{"formula": "Ag4Sn2SeS3Te2", "sg": "P1", "xc": "r²SCANh", "Ag₂SnSe₂Te–Ag₂SnS₂Te mixing energy (Cmc21 endmembers as reference) [meV/atom]": -0.014}